r2SCAN meta-GGA run on O6Sc2W in P321 finished: self-trapping energy E_ST of a hole = 0.87 eV, depth of the hole polaron level = 2.21 eV
r2SCAN meta-GGA run on K3O5Re in P3121 finished: self-trapping energy E_ST of a hole = 1.53 eV, depth of the hole polaron level = 3.14 eV
r2SCAN meta-GGA run on KTaSi2O7 in P4bm finished: self-trapping energy E_ST of a hole = 1.37 eV, depth of the hole polaron level = 3.15 eV
r2SCAN+rVV10 run on B2O3 in P63/m finished: self-trapping energy E_ST of a hole = 0.86 eV, depth of the hole polaron level = 2.26 eV